Computed values

crystal  case  theory  remark  result
inward diffusion of H at the Ru(10-10) surface  1.4 H atoms/nm², from its most stable site up to 2.15 Å deep to that 2.15 to 4.3 Å deep, no tunneling  r²SCAN+rVV10 + harmonic transition-state theory on rescaled rev-vdW-DF2 geometries and vibrations  -  log₁₀ rate constant (s⁻¹) at 200 °C 5.6; log₁₀ rate constant (s⁻¹) at 300 °C 6.9; log₁₀ rate constant (s⁻¹) at 400 °C 7.8
amorphous SiCN:H with a hydrogen content of 39 at.% (simulation cell Si₃₆N₂₂C₂₈H₅₄)  reaction Si-CH3 + CH3OH → Si-OCH3 + CH4 of one molecule with one Si-CH3 bond, at a typical Si–C linkage of 1.86 Å, target Si bonded to 3 N and 1 C, leaving C to 3 H and 1 Si, with Si–C–X angles of 109°, 112° and 113°  transition-state theory on r²SCAN+rVV10  not checked against measurements; the glass is a bond-switching model; may be several orders of magnitude too high; no tunnelling or back reaction  base-10 logarithm of the unimolecular rate constant in s⁻¹ for reaction of the pre-reactive complex at 25 °C -26.6; decadic logarithm of the rate in s⁻¹, normalised per bond, with the dissolved molecules in equilibrium with 1 bar of gas at 25 °C -26.6
gas-phase reaction Al(C2H5)F2 → AlHF2 + C2H4  -  transition-state theory on CCSD(T)//PBE0-D3(BJ) with Lindemann falloff  the same calculation in ωB97M-V missed its lab check on main-group rates  log10 of the first-order rate constant in s⁻¹ at 300 °C under 100 Pa of N₂ -3.3
gas-phase reaction Ir(EtCp)(cod) → IrH(cod) + cyclo[C(CHCH3)CHCHCHCH]  cod: 1,5-cyclooctadiene  transition-state theory on ωB97M(2)//PBE0-D3(BJ) with Lindemann falloff  the same calculation in ωB97M-V missed its lab check on main-group rates; the saddle lies below the separated products  log10 of the first-order rate constant in s⁻¹ at 300 °C under 100 Pa of N₂ -16.5
gas-phase reaction SiH3Cl → SiHCl + H2  -  transition-state theory on CCSD(T)//PBE0-D3(BJ) with Lindemann falloff  the same calculation in ωB97M-V missed its lab check on main-group rates  log10 of the first-order rate constant in s⁻¹ at 300 °C under 100 Pa of N₂ -11.5
the gas-phase reaction Al(C2H5)2(CH3) → AlH(C2H5)(CH3) + C2H4  -  transition-state theory on PBE0-D3(BJ) with Lindemann falloff  the same calculation in ωB97M-V missed its lab check on main-group rates; the saddle lies below the separated products  log10 of the first-order rate constant in s⁻¹ at 300 °C under 100 Pa of N₂ 1.2
gas-phase reaction AlH(CH3)F → Al(CH2)F + H2  -  transition-state theory on ωB97M(2)//PBE0-D3(BJ) with Lindemann falloff  the same calculation in ωB97M-V missed its lab check on main-group rates  log10 of the first-order rate constant in s⁻¹ at 300 °C under 100 Pa of N₂ -16.6
gas-phase reaction CH3C(CH3)C(CH3)CH3 → dmbd + H2  dmbd: 2,3-dimethylbutadiene  transition-state theory on ωB97M(2)//PBE0-D3(BJ) with Lindemann falloff  the same calculation in ωB97M-V missed its lab check on main-group rates  log10 of the first-order rate constant in s⁻¹ at 300 °C under 100 Pa of N₂ -11.9
inward migration of oxygen at the Al/Rh-terminated (110) surface of RhAl  weakest-bound atom of a 5.3 atoms/nm² O adlayer (4 per supercell), from its preferred adsorption site to its preferred subsurface site in the top 2.15 Å, others still adsorbed  BEEF-vdW + harmonic transition-state theory on rescaled rev-vdW-DF2 geometries and vibrations  not checked against measurements  log₁₀ rate constant (s⁻¹) at 200 °C -11.8; log₁₀ rate constant (s⁻¹) at 300 °C -7.5; log₁₀ rate constant (s⁻¹) at 400 °C -4.5
outward C diffusion step at the CoAl(110) surface terminated by Al and Co  1.5 C atoms/nm², from the lowest-energy site at a depth of 2.15–4.3 Å to the lowest-energy site within 2.15 Å below the surface  BEEF-vdW + harmonic transition-state theory on rescaled rev-vdW-DF2 geometries and vibrations  not checked against measurements; a whole plane shifted sideways, so it may depend on the slab's size  log₁₀ rate constant (s⁻¹) at 200 °C 5.8; log₁₀ rate constant (s⁻¹) at 300 °C 7.1; log₁₀ rate constant (s⁻¹) at 400 °C 8.0
outward diffusion of H at the Cu(100) surface  1.7 H atoms/nm², from its most stable site 2.15 to 4.3 Å deep to that up to 2.15 Å deep, no tunneling  rev-vdW-DF2 + harmonic transition-state theory  -  log₁₀ rate constant (s⁻¹) at 200 °C 8.2; log₁₀ rate constant (s⁻¹) at 300 °C 9.0; log₁₀ rate constant (s⁻¹) at 400 °C 9.6
amorphous Si₂₈B₂₄N₅₄C₈H₁₀ cell representing SiBCN with 8 at.% H  reaction Si-N + H2 → Si-H + H-N of one molecule with one Si-N bond, one 1.97 Å bond, chosen for its low-lying saddle point, between the attacked Si (bonded to 4 N) and the leaving N (bonded to 1 B and 3 Si, at 82°, 106° and 126° to the bond)  transition-state theory on r²SCAN+rVV10  not checked against measurements; the glass is a bond-switching model; this glass's gap and easiest reactions may be those of defects; may be several orders of magnitude too high; no tunnelling or back reaction  base-10 logarithm of the unimolecular rate constant in s⁻¹ for reaction of the pre-reactive complex at 25 °C -6.1; decadic logarithm of the rate in s⁻¹, normalised per bond, with the dissolved molecules in equilibrium with 1 bar of gas at 25 °C -8.5